## monoclinic ZrO2 (P21/c), F on O's site next to interstitial F, charge -1, spin 1/2, on the O site with 3 Zr at a mean 2.09 Å, about C1 symmetry, nucleus: Zr with 7 O at 2.07 to 2.32 Å, 3.37 Å from the atom with the most spin
PBEsol on HSE06 geometries results
remark: not checked against measurements
quadrupolar coupling constant of ⁹¹Zr: -17.3 MHz